DFT results

When the surface reaction Rh(CH₂CHCH₂)₃* + H* ⟶ Rh(CH₂CHCH₂)₂* + CH₃CHCH₂* on the Rh(211) slab is calculated with RPBE//rev-vdW-DF2 (remark: this method puts whole depositions too far uphill), the reaction energy with each species adsorbed separately is -1.14 eV. When the reaction H* + H* → H2(g) (recombinative desorption) at neighbouring atoms of two dimers in one row (Ge-H and Ge-H) on H-covered Si(001)-2×1, with its top layer of Ge (2.36 nm² cell) is calculated with RPBE//r2SCAN+rVV10 (remark: not checked against measurements), the reaction energy with products at infinite separation is 1.39 eV, the ΔE_rxn (adsorbed products, before desorption) is 1.40 eV and the E_des (product) is -0.01 eV. When the surface reaction CH₂CHCHCH₂* + O* ⟶ CH₂CHCCH₂* + OH* on the Ir(111) slab is calculated with rev-vdW-DF2 (remark: not checked against measurements), the reaction energy with each species adsorbed separately is -0.07 eV. When the reaction NBN* → BN* + N* on Ru(0001) is calculated with optB88-vdW//rev-vdW-DF2 (remark: not checked against measurements), the reaction energy with each species adsorbed separately is -0.39 eV. When the dissociation of cyclo[CH(SiI₃)CHCHCHCH]* into cyclo[CH(SiI₂)CHCHCHCH]* and I* on the Si-terminated PtSi(011) surface (axes b < a < c) is calculated with r2SCAN+rVV10//rev-vdW-DF2 (remark: not checked against measurements), the reaction energy with each species adsorbed separately is -1.34 eV. When the reaction Mo(HN(CH3)2)(N(CH3)2)2N* → Mo(N(CH3)2)2N* + HN(CH3)2* on Mo/N-terminated β-Mo2N(001) is calculated with rev-vdW-DF2 (remark: this method puts whole depositions too far uphill), the reaction energy with each species adsorbed separately is -0.38 eV. When the reaction O-H* + HfCp(NMe2)3 → O-Hf(NMe2)3* + CpH (HfCp(NMe2)3 = (cyclopentadienyl)tris(dimethylamido)hafnium) on methylated amorphous SiO2 (a model of SiOCH), with 2.8 Si-CH3 and 1.4 OH per nm² (1.45 nm² cell) is calculated with ωB97M-V//r2SCAN+rVV10 (remark: not checked against measurements; one patch of a glass that a learned potential made; the gaseous product is hardly bound there; the slab may have a lower form), the ΔEr for forming the adsorbed products from the non-interacting reactants is -0.56 eV. We ran RPBE//rev-vdW-DF2 on Mo(cyclo-CCHCHCHCHCH)(C₆H₆)* → Mo(C₆H₆)* + cyclo-CCHCHCHCHCH* on Mo(111) (remark: this method puts whole depositions too far uphill) and found that its reaction energy with each species adsorbed separately is -0.56 eV. We ran rev-vdW-DF2//r2SCAN+rVV10 on the reaction O-[C4H12NSi]* + MoO2Cl2 → O-MoOCl2(O[C4H12NSi])* at a full inhibitor layer of bis(dimethylamino)dimethylsilane (bound by SiMe2(NMe2)2 + H* → SiC4H12N* + C2H7N; 2.0 per nm²) on β-Si₃N₄(0001) surface terminated with 6.0 OH nm⁻² and 6.0 NH nm⁻² (1.50 nm² cell) (remark: not checked against measurements; the slab has a lower form) and found that its ΔEr for forming the adsorbed products from the non-interacting reactants is -0.40 eV. When the reaction acac* → CH3CCHC(CH3)O* + O* on Al/Ni-terminated NiAl(110) (acac: acetylacetonate) is calculated with optB88-vdW//rev-vdW-DF2 (remark: not checked against measurements), the reaction energy with each species adsorbed separately is -0.11 eV. We ran HSE06-D3(BJ)//r2SCAN+rVV10 on the reaction O-H* + MoCl5 → O-MoCl4* + HCl at a full inhibitor layer of aniline (bound by aniline + OH* → C6H6N* + H2O; 2.7 per nm²) on amorphous MoO₃ slab with a surface OH density of 4.1 per nm², modeling the native oxide on molybdenum (1.46 nm² cell) (remark: not checked against measurements; one patch of a glass that a learned potential made) and found that its reaction energy from the separated reactants to the separated products is -1.05 eV. When the loss of one Cl atom from adsorbed BCl₂ to the Cu(111) surface, leaving BCl* and Cl* is calculated with RPBE//rev-vdW-DF2 (remark: not checked against measurements), the reaction energy with each species adsorbed separately is -0.38 eV.